First-principles data

the reaction Ir(MeCp)(cod)* → Ir(cyclo[C(CH2)CHCHCHCH])(cod)* + H* on Ir(111) precovered with 7.4 O per nm² (1.61 nm² cell, cod: 1,5-cyclooctadiene) was studied in optB88-vdW//rev-vdW-DF2 (remark: the same calculation in rev-vdW-DF2 missed its lab check on clean surfaces' barriers; includes a transfer of charge that depends on the cell, and is probably overstated), where its activation barrier from the adsorbed reactant equals 1.25 eV.
the reaction SiH2F* → SiHF* + H* on Ni/Si-terminated NiSi(010) (axes b < a < c) was studied in RPBE//rev-vdW-DF2 (remark: a bond is so stretched that an adsorbate may be little more than its pieces; the saddle has no imaginary mode on a rigid slab; the barrier may be too low, as DFT didn't follow the whole path), where its activation barrier from the adsorbed reactant equals 0.16 eV.
the reaction CH2CH2NCH2* → C2H4* + CH2N* on Al-terminated Ni2Al3(10-11) was studied in r²SCAN+rVV10//rev-vdW-DF2 (remark: the same calculation in rev-vdW-DF2 missed its lab check), where its activation barrier from the adsorbed reactant equals 1.02 eV.
the surface reaction Hf(HBr)NBr3_ads → HfNBr3_ads + HBr_ads at the Hf/N-terminated (100) surface of HfN was studied in RPBE//rev-vdW-DF2 (remark: freeing the products takes more than this barrier; only an estimate, as no saddle converged; a reactant or product has no intact minimum), where its activation barrier from the adsorbed reactant equals 0.13 eV.
Within optB88-vdW//rev-vdW-DF2, the reaction Al(N(CH3)2)2(dmap)* → Al(N(CH3)2)2* + dmap* on Al/Cu-terminated η2-CuAl(001) (axes b < c < a) (dmap: 1-dimethylamino-2-propoxide) (remark: the same calculation in rev-vdW-DF2 missed its lab check; the barrier may be too low, as DFT didn't follow the whole path) is found to have an activation barrier from the adsorbed reactant of 0.92 eV and an energy of the transition state relative to the gas-phase reactant of -2.52 eV.
Within RPBE//rev-vdW-DF2, the reaction Rh(hfac)(CO)2* → Rh(hfac)(CO)* + CO* on Rh(211) precovered with 5.6 NH per nm² (1.78 nm² cell, hfac: hexafluoroacetylacetonate) (remark: the reactant is unbound in this method, so this means little; the top lies below the separated reactants or products) is found to have an activation barrier from the adsorbed reactant of -0.87 eV.
Within r²SCAN+rVV10//rev-vdW-DF2, the reaction N2H4* → NH2NH* + H* on Ru(10-15) precovered with 0.6 cymene per nm² (1.69 nm² cell, cymene: p-cymene) (remark: the same calculation in rev-vdW-DF2 missed its lab check on clean surfaces' barriers; the search may have missed a lower arrangement of the layer) is found to have an activation barrier from the adsorbed reactant of 0.67 eV and a reverse activation barrier from the separately adsorbed products of 1.24 eV.
the reaction Si2Cl6* → 2 SiCl3* on Co/Si-terminated CoSi(100) precovered with 2.6 CH2CHCH2 per nm² (1.17 nm² cell) was studied in RPBE//rev-vdW-DF2 (remark: it may split as it lands; the reactant is unbound in this method, so this means little), where its activation barrier from the adsorbed reactant equals 1.72 eV.
Within optB88-vdW//rev-vdW-DF2, the dissociation of adsorbed CHCHCC into adsorbed CCHCC and H on the Al/Ru-terminated RuAl(110) surface (remark: the same calculation in rev-vdW-DF2 missed its lab check) is found to have an activation barrier from the adsorbed reactant of 0.84 eV.
BOC(CH3)(CHC(CH3)(O))* → acac* + B* on the Mo(111) surface (acac: acetylacetonate) was studied in optB88-vdW//rev-vdW-DF2 (remark: the same calculation in rev-vdW-DF2 missed its lab check), where its activation barrier from the adsorbed reactant equals 0.82 eV.
the dissociation of adsorbed SiH3Cl into adsorbed SiH2Cl and H on F-covered, Si-terminated tetragonal WSi2(112) (16.9 F nm⁻²) (in-plane cell area 1.24 nm²) was studied in optB88-vdW//rev-vdW-DF2 (remark: the same calculation in rev-vdW-DF2 missed its lab check on clean surfaces' barriers; the surface itself rearranges; the layer has a lower arrangement that the search missed; the barrier may be too high, as the path starts above the reactants' lowest state; the layer rearranges into a higher form than its reference, and a lower one may exist; may include a further rebuilding of the surface), where its activation barrier from the adsorbed reactant equals 2.39 eV.
Within r²SCAN+rVV10//rev-vdW-DF2, the decomposition SiBr3CH3* → SiBr3* + CH3* on Si/Ti-terminated C54-structured TiSi2(131) (axes a < b < c) (remark: the same calculation in rev-vdW-DF2 missed its lab check; only an estimate, as no saddle converged; further bonds break past the saddle) is found to have an activation barrier from the adsorbed reactant of 0.89 eV and an energy of the transition state relative to the gas-phase reactant of -0.30 eV.